Q: What does HSE06 give for a Si vacancy near the interface of SiO2 on 4H-SiC(1-100) (3.8 Å into the 4H-SiC from interface 2, at a site bonded to 4 C) (remark: one site in one model; a metastable level; this method missed its lab check)?
A: The transition level above valence band of 4H-SiC (-1/-2) is 2.41 eV, the transition level below conduction band of 4H-SiC (-1/-2) is 0.72 eV, the transition level above valence band of amorphous SiO2 (-1/-2) is 4.91 eV and the transition level below conduction band of amorphous SiO2 (-1/-2) is 2.57 eV.